Simulation summary

CsKNaBi [P-3m1] by r2SCAN+rVV10 -> m* of holes parallel to the (001) plane 1.8 mₑ, hole effective mass along the c axis 4.9 mₑ
C12H13BrO2 [C2, #5] by r2SCAN+rVV10 -> effective mass of holes at 2° to the c-axis 44 mₑ, m_h* along b 46 mₑ
TbGdCs2Te4 [P-3m1, #164] by r2SCAN+rVV10 -> m* of holes parallel to the (001) plane 0.45 mₑ
InWO4 [Cmmm] by r2SCAN+U -> hole effective mass along the c axis 0.54 mₑ, m_h* along b 2.5 mₑ, m_h* along a 4.0 mₑ
β-Zn2P2O7 [C2/m, #12] by DFT (r2SCAN) -> m_h* (30° from c*) 0.99 mₑ, m_h* along b 1.1 mₑ, hole band mass in a direction inclined at 30° to [100] 5.7 mₑ
Ca2Rb3H7 [I4/mmm, #139] by DFT (r2SCAN) -> m* of holes parallel to the (001) plane 2.6 mₑ, hole effective mass along the c axis 5.7 mₑ
C12H8BrF3N2O3 [P-1, #2] by r2SCAN+rVV10 -> effective mass of holes at an angle of 24° to [10−1] 7.8 mₑ, effective mass of holes at an angle of 13° to [1−11] 20 mₑ, hole effective mass at 17° from the normal to the ac plane 30 mₑ
C10H6Br4Cl2HgN2 [P-4b2, #117] by r2SCAN+rVV10 -> m* of holes parallel to the (001) plane 32 mₑ, hole effective mass along the c axis 2.8 mₑ
NaZnVF6 [P-31c] by r2SCAN+U -> m* of holes parallel to the (001) plane 44 mₑ
Sm2LaTl3Te6 [C2/m, #12] by r2SCAN+rVV10 -> hole effective mass m_h* normal to the (001) plane 0.20 mₑ, m_h* along b 0.28 mₑ, m_h* along a 0.28 mₑ
Rb2NaUTe4 [P2/m] by r2SCAN+rVV10 -> hole effective mass m_h* normal to the (001) plane 1.4 mₑ, m_h* along b 2.5 mₑ, m_h* along a 4.2 mₑ
Hg2KRb2Cl7 [I4/mmm, #139] by r2SCAN+rVV10 -> m* of holes parallel to the (001) plane 0.77 mₑ
BaLiCsF4 [Cmcm, #63] by DFT (r2SCAN) -> hole effective mass along the c axis 1.3 mₑ, m_h* along a 2.0 mₑ, m_h* along b 16 mₑ
BaBiO5N [Cm, #8] by DFT (r2SCAN) -> effective mass of holes at 2° to the c-axis 2.1 mₑ, hole effective mass at 2° from the normal to the bc plane 2.5 mₑ, m_h* along b 3.7 mₑ
Ca2CrVO7 [Cm] by r2SCAN+U -> hole effective mass at 28° from the normal to the bc plane 3.4 mₑ, m_h* along b 4.1 mₑ, effective mass of holes at 28° to the c-axis 5.3 mₑ
PaCr2TlO8 [C2/m, #12] by DFT (r2SCAN) -> m_h* along b 1.5 mₑ, hole band mass in a direction inclined at 3° to [100] 3.2 mₑ, m_h* (3° from c*) 27 mₑ
Na2DyPuO6 [R3] by DFT (r2SCAN) -> m* of holes parallel to the (001) plane 4.2 mₑ, hole effective mass along the c axis 3.7 mₑ
ZnCaAs [C2/m, #12] by DFT (r2SCAN) -> hole effective mass at 2° from the normal to the bc plane 0.14 mₑ, m_h* along b 0.39 mₑ, effective mass of holes at 2° to the c-axis 0.90 mₑ
PaSbSe4 [C2/m, #12] by r2SCAN+rVV10 -> effective mass of holes at 14° to the c-axis 0.31 mₑ, m_h* along b 0.65 mₑ, hole effective mass at 14° from the normal to the bc plane 1.6 mₑ
WHgCs2Cl6 [R-3m, #166] by r2SCAN+U+rVV10 -> m* of holes parallel to the (001) plane 1.3 mₑ, hole effective mass along the c axis 0.49 mₑ
Cr3Co3Sb2O16 [P1, #1] by r2SCAN+U -> effective mass of holes at an angle of 3° to [110] 2.2 mₑ, effective mass of holes at an angle of 7° to [1−10] 10 mₑ, m_h* (6° from c*) 47 mₑ
SrLaAgTe2Se [Cmcm] by r2SCAN+rVV10 -> hole effective mass along the c axis 0.64 mₑ, m_h* along a 0.71 mₑ, m_h* along b 0.94 mₑ
CaXe4F20As2 [P21, #4] by r2SCAN+rVV10 -> effective mass of holes at 5° to the c-axis 20 mₑ
SnPdS [Pca21, #29] by DFT (r2SCAN) -> m_h* along b 0.31 mₑ, hole effective mass along the c axis 0.75 mₑ, m_h* along a 0.90 mₑ
MoSn2Sr3O9 [C2/m, #12] by r2SCAN+U -> m_h* along b 4.3 mₑ, hole effective mass at 3° from the normal to the bc plane 9.8 mₑ, effective mass of holes at 3° to the c-axis 43 mₑ
HoSmCl3 [C2/m, #12] by r2SCAN+rVV10 -> m_h* along b 1.4 mₑ, m_h* along a 1.7 mₑ
ScBa2Cl7 [P21/c, #14] by r2SCAN+rVV10 -> hole band mass in a direction inclined at 14° to [100] 3.0 mₑ, m_h* (14° from c*) 8.0 mₑ, m_h* along b 11 mₑ
ScLaO3 [R-3c, #167] by DFT (r2SCAN) -> m* of holes parallel to the (001) plane 1.5 mₑ, hole effective mass along the c axis 0.72 mₑ
IrHg2Rb2O6 [P-1, #2] by DFT (r2SCAN) -> effective hole mass along a direction 10 degrees from the crystallographic b axis 3.3 mₑ, effective mass of holes at 24° to the c-axis 8.2 mₑ, hole effective mass at 5° from the normal to the bc plane 40 mₑ
SmCe2Na3S6 [C2/m, #12] by DFT (r2SCAN) -> m_h* along a 32 mₑ, m_h* along b 32 mₑ
Ga2CoNa2O6 [C2/m, #12] by r2SCAN+U -> m_h* along b 1.4 mₑ, m_h* (19° from c*) 3.0 mₑ, hole band mass in a direction inclined at 19° to [100] 13 mₑ
MoGd2Ra3O9 [P-3m1, #164] by DFT (r2SCAN) -> m* of holes parallel to the (001) plane 1.3 mₑ, hole effective mass along the c axis 1.7 mₑ